Task: estimate the DFT-r2SCAN result for Ba2ZnCdSn2 (C2/m).
Answer: mean interatomic distance between zinc and its 3 nearest neighbouring atoms 2.724 angstrom and mean interatomic distance between cadmium and its 3 nearest neighbouring atoms 2.842 angstrom